Calculated properties

α-quartz SiO2(10-10) with 7.6 vicinal silanols per nm², etch step (*O)3SiF + HCl(g) → (*O)2SiClF + *OH (HCl breaking the Si-O back bond), 1.31 nm² cell
functional: HSE06-D3(BJ)//r²SCAN+rVV10 with a ωB97M-V cluster correction
remark: r2SCAN+rVV10 missed its lab check on barriers
reaction barrier measured from the adsorbed initial state: 2.17 eV
E(TS) − E(separated reactants): 1.67 eV
reverse activation energy: 1.42 eV